Computed values

Within HSE06 on r2SCAN geometries, a Ga atom (bonded to 4 O; 3.85 Å from the defect) (the lower in coupling of 2 such) at interstitial H (charge -1; as a hydroxyl; nearest metals Ga at 2.4 Å, Ga at 2.5 Å, Zn at 2.5 Å, Zn at 2.7 Å and In at 2.9 Å) in InGaZnO4 in a low-density amorphous state at 5.53 g/cm³ (remark: such values missed their lab check; a learned potential made the glass; metals trap two of the electrons, and in HSE06 such forms are almost never as stable as charge +1; includes a lasting rearrangement of the glass) is found to have a quadrupole coupling C_Q of ⁷¹Ga of 12.9 MHz.
the reaction Mo(CH2CHCH2)Cp(CO)2(g) + 16/3 O3(g) → Mo(s) + 8 CO2(g) + 2 CO(g) + 5 H2(g) was studied in optB88-vdW//rev-vdW-DF2 (remark: this method missed its lab check, putting depositions too far uphill), where its electronic reaction energy equals -37.41 eV, its reaction free energy with each gas at 1 bar (200 °C) equals -43.47 eV, its reaction free energy with each gas at 1 bar (300 °C) equals -44.59 eV and its reaction free energy with each gas at 1 bar (400 °C) equals -45.70 eV.
MoCl5 adsorbed on a full inhibitor layer of 1,3-dimethylimidazol-2-ylidene (bound by IMe + H* → C5H9N2*; 0.7 per nm²) on amorphous SiO2 surface with an OH density of 4.1 nm⁻² (surface cell area 1.45 nm²) was studied in r2SCAN+rVV10 (remark: not checked against measurements; includes a rearrangement of the surface; one patch of a glass that a learned potential made; the slab has a lower form), where its molecular adsorption energy (negative if bound) equals -2.20 eV.
Within LAK ΔSCF on r2SCAN geometries, an O atom (bonded to 3 Al at 1.77 to 1.92 Å; 2.7 Å from the defect's centre; 3.8 Å into the amorphous Al2O3 from the electrode's outer plane) at H on O's site (1.8 Å into the amorphous Al2O3 from the electrode's outer plane) in a stack of TiN(001)–amorphous Al2O3–TiN(001) junction with O added at an areal density of 5.2 nm⁻² (remark: atoms' shifts narrowly missed their lab check; one small model of the interface; the stack has a lower, rebuilt form; the oxide's binding energies are probably too high) is found to have a core-level O 1s binding energy (from the Fermi level, calibrated to one measured line) of 531.17 eV.